DFT results

formula & system & theory & remark & result \\
\hline
an O vacancy with added H near the interface of amorphous HfO2 on amorphous SiO2 & 0.3 Å into the amorphous HfO2 from interface 1 & HSE06 hybrid DFT & one site in one model; a metastable level; the passivant doesn't stay bonded at the defect; includes a wider rearrangement of the stack; this method missed its lab check & ε(+3/+2) − E_VBM, a-HfO₂ 5.38 eV \\
oxygen vacancy (V_O) close to the interface between amorphous HfO₂ and amorphous Al₂O₃ & d = 0.5 Å from interface 2 into a-HfO₂, first shell 1 Al / 3 Hf & TASK & one site in one model; a metastable level in HSE06; the same calculation in HSE06 missed its lab check & ε(+1/0) − E_VBM, a-HfO₂ 3.26 eV; ε(0/-1) − E_VBM, a-HfO₂ 3.88 eV \\